Simulation summary

Ba-Ca-Zn-Ga compound BaCa2Zn2Ga2 (No. 166); SCAN+rVV10; density of states within about 0.2 eV of the Fermi level 0.436 states/eV per atom
Cu-Ag-Al compound Cu4AgAl5 (No. 123); DFT-r2SCAN; formation energy -0.1 eV per atom
K3NaAu2Sb2 (potassium sodium gold antimonide) (No. 6); v2-sregTM; hole mass (harmonic mean over directions) 0.956 m_e
Au5AgSb (gold silver antimonide) (No. 123), under biaxial strain of -4.5% in the (100) plane; SCAN+rVV10; volume 19 Å³ per atom
Al4SiC4 (No. 186), -3% (0001) biaxial strain, out-of-plane dimension fixed; DFT-HSE06; mean electron effective mass 0.33 electron masses
Ba-Ir-Rh-In compound BaIrRh2In4 (No. 166); DFT-HSE06; density of states within about 0.2 eV of the Fermi level 0.409 states/eV per atom; shear modulus (Hill average) 41.83 GPa; Young's modulus (Hill average) 105.4 GPa; elastic constant C11 171.9 GPa; elastic constant C12 65.30 GPa; elastic constant C13 36.76 GPa
RbClF (No. 139); SevenNet-l3i5 (machine-learned potential) (remark: without LO-TO splitting); highest zone-center phonon frequency 392 cm⁻¹
Y-Sc-Sn compound YSc2Sn4 (No. 71); DFT-PBEsol (remark: without LO-TO splitting); highest zone-center phonon frequency 234 cm⁻¹